Calculated properties

Compound; Space group; Case; Functional; Result; lab value
FeCoAs2; P21/m; -; DFT (r2SCAN); E_form -0.13 eV atom⁻¹; -
LiRhO2; P-3m1; -; r2SCAN+rVV10; average volume per atom 9.6 Å^3/atom; -
CuBr; P63/mmc, No. 194; -; r2SCAN+rVV10; E_form -0.27 eV atom⁻¹; CuBr (F-43m): formation enthalpy = -105 kJ/mol (single crystal, 298.15 K)
TiN: the TiN(001) surface with 1 Cl and 2 O added, and 1 N removed, structure 7de730; -; -; PBEsol; relative energy (starting structure = 0) 0.58 eV; -
Ag2HfCl6; P-31m, No. 162; -; DFT (PBEsol); mass density 4.81 g/cm³; -
BiRhTe; Pc; (100) surface; r2SCAN+rVV10; E_surf 0.68 J m-2; -
Mo2N3; P-6m2; -; r2SCAN+rVV10; E_form -0.47 eV atom⁻¹; -
Si: silicon with 1 As and 2 Ga added, and 1 Si removed, structure 5214b2; -; -; PBEsol; relative energy (starting structure = 0) -0.02 eV; -
P-doped Si (20 nm, 6×10²⁰ cm⁻³) on In-doped Si (5×10¹⁷ cm⁻³) annealed for 0.0029 s at 1250 °C; -; -; PBEsol; "drive-in distance 7.92 nm; R_s 213 Ω/sq; junction steepness 0.845 nm/decade; N_active at the surface 40.5 10¹⁹ cm⁻³"; -
NiSnGe; R-3m, No. 166; (0001) surface plane; learned potential, on a structure that it relaxed and DFT didn't; "E_ads(H) (MLIP relaxation and energy) 0.23 eV; adsorption energy E_ads of CO (structure optimized and energy computed with a machine-learning interatomic potential) -0.32 eV; hydrogen adsorption energy minus CO adsorption energy, relaxed and evaluated with a machine-learning interatomic potential 0.55 eV"; -
Cu2GaAl2; P-3m1, No. 164; -; DFT (r2SCAN); "modulus of rigidity 42 GPa; modulus of elasticity 112 GPa"; -
ThCoSi; I41md, No. 109; (110) surface plane; r2SCAN+rVV10; electron work function 3.44 eV; -